formula & space group & case & functional & remark & result \\
\hline
Hf₂CN(010) surface & C2/m, monoclinic & film 6.5 angstroms in thickness & DFT (r2SCAN) & doubtful & DOS within ~0.2 eV of EF 0.541 states/eV per atom \\
ordered Mg₀.₅Hg₀.₅O & C2, monoclinic & - & MACE-MPA-0 (machine-learned potential) & - & G_Hill 25.33 GPa; isotropic Young's modulus in the Voigt–Reuss–Hill (VRH) scheme 69.84 GPa; elastic constant C11 144.9 GPa; elastic constant C12 49.13 GPa; elastic constant C13 89.09 GPa; elastic constant C33 123.1 GPa \\
face-centered cubic La & - & substitutional Cd impurity (Cd_La), 1 in every 27 substituted & DFT-LDA & doubtful: it includes the strain energy of another functional's geometry & ΔE_sub -0.54 eV \\
YSc₄Al₂N₇ & Cm, monoclinic & neutral Sc vacancy defect (Vac_Sc) (site 4 of 4), 42-atom cell, chemical potentials of the pure elements & DFT (PBE) & doubtful: it includes the strain energy of another functional's geometry & E_f 8.82 eV \\